Calculated properties

Task: estimate the rVV10 result for OsS2Cl12 in C2/m, no. 12.
Answer: first-shell ⟨d⟩ at the Cl site 2.222 Å